Calculated properties

Calculations on Pd randomly substituted for Al in Al (Fm-3m, cubic) (concentration of 2.9 per 100 host sites) with GGA-PBEsol yield a typical Pd–Pd nearest-neighbor distance of 4.39 Å, a typical distance d(Pd–Al) to the closest Al atom of 2.75 Å and a typical Al–Al nearest-neighbor distance of 2.81 Å.